Within r2SCAN meta-GGA, BaCaPtSi3 (Fmmm) is found to have an absorption of a small sphere in water (400 to 700 nm) of 13 μm²/μm³ and an absorption of a small sphere in water (700 to 1350 nm) of 8.0 μm²/μm³.

CdI2-type iridium ditelluride was studied in r2SCAN+rVV10, where its absorption of a small sphere in water (400 to 700 nm) equals 14 μm²/μm³ and its absorption of a small sphere in water (700 to 1350 nm) equals 7.8 μm²/μm³.

hexagonal yttrium ruthenium boride (YRuB) (P-6m2, hexagonal) was studied in r2SCAN meta-GGA, where its absorption of a small sphere in water (400 to 700 nm) equals 12 μm²/μm³ and its absorption of a small sphere in water (700 to 1350 nm) equals 5.1 μm²/μm³.

Within r2SCAN meta-GGA, NbMnCoIr (Pmmm) is found to have an absorption of a small sphere in water (400 to 700 nm) of 8.6 μm²/μm³ and an absorption of a small sphere in water (700 to 1350 nm) of 4.3 μm²/μm³.

ScZr3Ir4 (Pmmm) was studied in r2SCAN meta-GGA, where its absorption of a small sphere in water (400 to 700 nm) equals 13 μm²/μm³ and its absorption of a small sphere in water (700 to 1350 nm) equals 6.1 μm²/μm³.

monoclinic ordered Pt2Sn0.5Ge0.5 (C2/c, monoclinic) was studied in r2SCAN meta-GGA, where its absorption of a small sphere in water (400 to 700 nm) equals 16 μm²/μm³ and its absorption of a small sphere in water (700 to 1350 nm) equals 4.8 μm²/μm³.

orthorhombic La2Al3 intermetallic (Cmce, orthorhombic) was studied in r2SCAN meta-GGA, where its absorption of a small sphere in water (400 to 700 nm) equals 16 μm²/μm³ and its absorption of a small sphere in water (700 to 1350 nm) equals 4.7 μm²/μm³.

Zr9Al4O3 (P63/mmc) was studied in r2SCAN meta-GGA, where its absorption of a small sphere in water (400 to 700 nm) equals 12 μm²/μm³ and its absorption of a small sphere in water (700 to 1350 nm) equals 4.6 μm²/μm³.